First-principles data

Calculations on an O atom (bonded to 2 In and 1 Ga at 1.85 to 2.35 Å) in amorphous InGaZnO4 of low density (5.53 g/cm³) (defect-free, quenched sample 5) with HSE06 on r²SCAN geometries (remark: such values missed their lab check; a learned potential made the glass) yield a ¹⁷O quadrupole coupling constant (C_Q) of 6.29 MHz.